Computed values

With PBEsol, we obtain for a Ga-on-Zn substitution (Ga_Zn) in cubic ZnTe (charge state +1) a distance from Ga to Te (the 4 nearest Te) of 2.65 Å and a stretching force constant between Ga and Te (the 4 nearest Te) of 4.6 eV/Å².